Calculated properties

When an O atom (bonded to 2 In and 1 Ga; 3.64 Å from the defect) at interstitial H (charge +1; as a hydroxyl; nearest metals In at 2.6 Å, In at 2.6 Å, Zn at 2.8 Å, Ga at 3.0 Å and Ga at 3.0 Å) in InGaZnO4 (amorphous, low density, 5.53 g/cm³) is calculated with HSE06 on r2SCAN geometries (remark: such values missed their lab check; a learned potential made the glass), the ¹⁷O quadrupolar coupling constant C_Q is 7.09 MHz.